wurtzite CaO:Be with 1 Be on the Ca sublattice, 16 formula units per cell, stress-free by PBEsol (remark: not checked against measurements; the wurtzite cell's phonons weren't tested) => energy relative to the rock-salt phase 162.5 meV per formula unit